When an O atom (bonded to 2 Ga and 1 Zn at 1.83 to 2.14 Å) in gallium zinc oxide (amorphous, 2 Ga per 1 Zn) (undefected host, quenched structure no. 6) is calculated with r2SCAN with semicore states (remark: such values missed their lab check; a learned potential made the glass; the sign means little, as η is near 1), the electric quadrupole coupling constant C_Q of the O-17 nucleus is 3.61 MHz.

When MgZnO2, Pmc2₁ phase, with 12.5% of Zn replaced by Ga (2.6 × 10^21 cm^-3) (ordered alloy, periodically repeated neutral dopants, lattice constants fixed at the undoped r2SCAN values, no SOC) is calculated with TASK on r2SCAN geometries (remark: the same calculation in HSE06 missed its lab check), the calculated ΔEg on doping (host-like band edges) is -0.221 eV.

When an S atom (bonded to 6 F) of intact adsorbed SF6 on bare β-Si3N4 (0001) surface (surface coverage 0.67 nm⁻²) is calculated with r2SCAN+rVV10 (remark: the surface is metastable, as it has a lower form; at best metastable, as a reacted form is lower), the shortest S–F bond is 1.55 Å, the S-F bond length (max) is 1.72 Å and the height above the topmost non-hydrogen atom of the adsorbate-free surface is 2.7 Å.

We ran r2SCAN on As on the Ga site next to a Mg atom occupying a Ga lattice site in zinc blende gallium arsenide (most stable geometry for each charge state) and found that its lowest diagonal component of the elastic dipole tensor in its principal axes, for charge state -1 and a Fermi level at the valence band edge (positive if it swells the crystal) is 4.8 eV, its P2 (principal elastic dipole components ordered P1 ≤ P2 ≤ P3, positive = expansive), q = -1, EF = E_VBM is 9.4 eV and its maximum principal elastic dipole, charge -1, EF − E_VBM = 0 (positive for expansion) is 10.2 eV.

When a Co atom occupying an Al lattice site in cubic ordered In0.25Al0.75As (#215) (ordered alloy) is calculated with HSE06 (remark: a charge may not be stable; this method missed its lab check), the upper limit of the stable charge-state range is 1 e.

When an antiparallel bilayer of H-WTe2 on PtS2 in AbC CbC stacking (stacking listed bottom to top, anions in uppercase, layers strained to a common in-plane lattice constant) is calculated with optB86b-vdW (remark: not checked against measurements; sensitive to the choice of valence shells), the energy relative to AbC AcA stacking is 113.15 meV per unit cell and the interlayer distance between facing atomic planes is 3.877 Å.

When an Al atom occupying a B lattice site next to N on the B site in h-boron nitride (at the measured lattice, charge +1, spin 1/2, about C1 symmetry, nucleus: Al with 4 N at 1.74 to 2.04 Å, part of the defect, 2.75 Å from the atom with the most spin) is calculated with HSE06 (remark: the sign means little, as η is near 1), the ²⁷Al quadrupolar coupling constant is 13.1 MHz and the quadrupolar asymmetry parameter ηQ is 0.93.

We ran r2SCAN with semicore states on an In atom (bonded to 5 O at 2.10 to 2.22 Å) in In2O3 (amorphous) (undefected host, quenched structure no. 6) (remark: such values missed their lab check, which had only other elements; a learned potential made the glass) and found that its C_Q(¹¹⁵In) is 325 MHz.

We ran rev-vdW-DF2 on a bilayer of HfSSe (Se-Hf-S from the bottom) on HfSe2 in AbC AcB stacking (sites lettered from the bottom, anions in capitals, strained to a common lattice) (remark: not checked against measurements) and found that its electrostatic potential jump from the vacuum below to the vacuum above is 117.8 mV, its interlayer shear mode frequency in the rigid-layer approximation is 12.6 cm^-1 and its interlayer breathing frequency ωLB in the rigid-layer model is 28.2 cm^-1.

When B on Mg's site next to N on O's site in MgO (Fm-3m) (charge +1, spin 1/2, about Cs symmetry, nucleus: O with 6 Mg at 2.00 to 2.14 Å, 3.18 Å from the atom with the most spin, mean of 2 alike) is calculated with r2SCAN on HSE06 geometries (remark: this charge is never the stable one; in a test radical the isotropic part was over 25% off the all-electron value), the a_iso(¹⁷O) is 0.12 MHz and the ¹⁷O dipolar hyperfine coupling T (A∥ = a_iso + 2T) is -0.94 MHz.

When the F interstitial in zinc blende cadmium telluride (#216) is calculated with r2SCAN+rVV10, the minimum F–Te interatomic distance in charge state +1 is 2.10 Å.

When Ge substituting for Al at the Σ3 (111)[1-10] symmetric tilt grain boundary in CsCl-type RuAl (most stable site, one solute atom per 0.62 nm²) is calculated with r2SCAN, the solute-to-nearest-Ru distance for the Ge solute is 2.49 Å, the solute-to-nearest-Al distance for the Ge solute is 3.05 Å, the Ge solute charge from Bader analysis is 0.22 e and the Voronoi volume of the Ge solute is 14.2 Å^3.

When a C atom (bonded to 3 H and N; C-N 1.46 Å) of intact adsorbed Hf(NMe2)4 on bare monoclinic ZrO2(-111) (coverage 0.75 per nm²) is calculated with PBEsol ΔSCF on r2SCAN+rVV10 geometries (remark: not checked against measurements), the core-level C 1s binding-energy shift relative to C bonded to 3 H and N in gaseous Hf(NMe2)4, a mean over 8 such atoms is -0.29 eV.

We ran r2SCAN on P on the In site next to the H interstitial in zinc blende indium phosphide (#216) (charge +1, C3v symmetry, local vibrational mode: the highest of 9 found about its light atoms, mainly a stretch of P-H) (remark: further local modes may be missing) and found that its harmonic vibrational wavenumber is 2335 cm^-1, its harmonic mode frequency ω (64-site supercell, Brillouin zone sampled at one point) is 2324 cm^-1 and its ω_harm (defect H → D) is 1674 cm^-1.

When polar orthorhombic (Pca21) ZrO2 with Sc on 12.5% of the cation sites and W on 6.25% of the cation sites (fully relaxed, one Zr26Sc4W2O64 special quasirandom structure (SQS), single-domain, x_1 along the long axis and x_3 along P, with P referenced to fluorite) is calculated with r2SCAN+rVV10 (remark: not checked against measurements), the piezoelectric stress coefficient e33 is -1.90 C/m2, the piezoelectric stress coefficient e31 is -2.38 C/m2, the piezoelectric stress coefficient e32 is -2.14 C/m2, the piezoelectric stress coefficient e15 is -0.41 C/m2 and the piezoelectric stress coefficient e24 is 0.64 C/m2.

We ran harmonic transition-state theory on RPBE//rev-vdW-DF2 on the reaction Co(iPr-amd)2* → Co(CH3CH(CH3)NC(CH2)NCH(CH3)CH3)(iPr-amd)* + H* on Si-terminated CoSi2(111) precovered with 6.1 Co per nm² (1.49 nm² cell, iPr-amd: N,N'-diisopropylacetamidinate) (remark: the program warned about an electronic state; may be too fast, as any rise to the separated fragments isn't counted; may be bound too weakly, as this method favours another spin; the reactant is unbound in this method, so this means little) and found that its log10(kf/s⁻¹) at 200 °C is 0.8, its log10(kf/s⁻¹) at 300 °C is 2.6 and its log10(kf/s⁻¹) at 400 °C is 4.0.

We ran r2SCAN on HSE06 geometries on a Pt atom occupying a Ga lattice site in zinc blende gallium phosphide (charge -2, spin 1/2, about Cs symmetry, nucleus: Ga with 4 P at 2.32 to 2.38 Å, 3.72 Å from the atom with the most spin, mean of 3 alike) and found that its net unpaired spin inside the atomic Voronoi polyhedron is 0.024 electrons.

We ran r2SCAN+rVV10 on a surface O atom (bonded to H and Zn, and to In of the adsorbate; 0.4 Å above the adsorbate-free surface's top heavy atom) beside the adsorbed product of the step O-H* + O-InMe2* → (O)2InMe* + CH4 (earlier: InMe3 binds at O-H and loses Me as CH4) on ZnO(0001) (wurtzite, hydroxylated, 5.6 bridging OH/nm²) (surface coverage 0.92 nm⁻²) (remark: the slab has an unscreened polarization field; the product may have lower forms) and found that its oxygen–hydrogen bond length is 0.96 Å, its oxygen–zinc bond length is 2.20 Å and its surface–adsorbate O–In bond length is 2.18 Å.

We ran LDA on r2SCAN+rVV10 geometries on a shorted capacitor of wurtzite Al0.67Sc0.33N (0001) between Mo(110) electrodes (8 cation planes thick, ordered alloy with zigzag chains of the rarer cation, bcc Mo strained to fit the film, abrupt single-domain model, with 1 N removed and 1 O added for each outermost cation at its top interface, polarized away from the top interface) (remark: not checked against measurements; includes any change in the interface's reconstruction) and found that its uncorrected N-exchange energy of the interface with respect to the stoichiometric interface, N2 and O2 at 0 K is -2.22 eV per N replaced.

We ran RPBE ΔSCF on r2SCAN+rVV10 geometries on a Mo atom (bonded to 8 C, and to 4 Co of the surface) of intact adsorbed Mo(C6H6)2 on bare Co(0001) (coverage 1.19 per nm²) (remark: not checked against measurements; partly dissociated, with a bond stretched by over 18%; about the mean of a spin-split line; less sure for a transition metal in a compound) and found that its shift in Mo 3d5/2 core ionisation energy (binding energy plus adsorbate-free surface work function) relative to molybdenum attached to 12 C in Mo(C6H6)2 gas is 0.10 eV.

We ran PBEsol (partly with r2SCAN force constants) + T-matrix and Boltzmann transport on the Cr interstitial in zinc blende Ge0.5Si0.5 (modeled as ordered, net defect charge +1 e, 2S = 5, defects at 1 × 10²⁶ m⁻³, scattering by free carriers omitted) (remark: the same calculation in r2SCAN missed its lab check on dopants that give free carriers; leaves out scattering by the defect's spin or reorientation; the real, disordered material conducts heat much less well) and found that its avg. phonon-defect scattering rate (ΔIFC only, f = 0.5 THz) is 0.0055 ns⁻¹, its avg. phonon-defect scattering rate (ΔIFC only, f = 1 THz) is 0.084 ns⁻¹, its avg. phonon-defect scattering rate (ΔIFC only, f = 1.5 THz) is 0.46 ns⁻¹, its avg. phonon-defect scattering rate (ΔIFC only, f = 2 THz) is 3.6 ns⁻¹, its avg. phonon-defect scattering rate (ΔIFC only, f = 3 THz) is 26 ns⁻¹ and its avg. phonon-defect scattering rate (ΔIFC only, f = 4 THz) is 37 ns⁻¹.

When Si on Hf's site near the interface of monoclinic HfO2(001) on amorphous SiO2 (1.3 Å into the monoclinic HfO2 from interface 1, at a site bonded to 7 O) is calculated with HSE06 (remark: one site in one model), the total spin magnetization in charge state 0 is 0.00 μ_B, the nearest-neighbour distance of the Si atom (Si–O), q = 0 is 1.661 Å and the IAO charge of the Si atom, charge state 0 is 1.69 e.

We ran DD-r2SCAN on Al on Sc's site next to F on O's site in cubic Sc2O3 (Ia-3) (in its lowest form at each charge) (remark: not checked against measurements) and found that its lowest diagonal component of the elastic dipole tensor in its principal axes, for charge state +1 and a Fermi level at the valence band edge (positive if it swells the crystal) is -11.2 eV, its P2 (principal elastic dipole components ordered P1 ≤ P2 ≤ P3, positive = expansive), q = +1, EF = E_VBM is -7.5 eV and its maximum principal elastic dipole, charge +1, EF − E_VBM = 0 (positive for expansion) is -6.0 eV.

When an O atom (bonded to 1 In, 1 Ga and 1 Zn; 3.64 Å from the defect) at an O vacancy holding one H (charge -1; as H on metal; the missing O was bonded to 1 In, 2 Ga and 1 Zn; nearest metals Ga at 1.8 Å, Ga at 2.2 Å, In at 2.5 Å, Ga at 3.0 Å and Zn at 3.2 Å) in amorphous In-Ga-Zn oxide (In:Ga:Zn = 3:2:1) is calculated with r2SCAN (remark: not checked against measurements; a learned potential made the glass; it may ionize in a larger cell; metals trap two of the electrons, and in HSE06 such forms are almost never as stable as charge +1; includes a lasting rearrangement of the glass; without the cell's charged background, about 0.2 eV higher per unit of positive charge; with the core hole its sign may differ), the O 1s binding energy shift in the initial-state approximation, relative to the O mean in the pristine film is -0.46 eV and the initial-state O 1s core-level binding energy shift relative to the same atom in the defect-free structure is -0.28 eV.